Within transition-state theory on HSE06-D3(BJ)//r²SCAN+rVV10, the reaction Ru(tmm)(CO)3 → Ru(tmm)(CO)2* + CO (Ru(tmm)(CO)3 = tricarbonyl(trimethylenemethane)ruthenium) at a full inhibitor layer of butyltrihydroxysilane (bound by Si(nBu)(OH)3 + H* → SiC4H11O2* + H2O; 2.8 per nm²) on amorphous SiO2 with 4.1 OH/nm² (1.45 nm² cell, gas at 10 Pa) (remark: not checked against measurements; from a constrained structure, not a true saddle; one patch of a glass that a learned potential made; the slab has a lower form; with estimated vibrations) is found to have a log10 of the rate constant of the reaction from the adsorbed state in s⁻¹ (250 °C) of -20.7.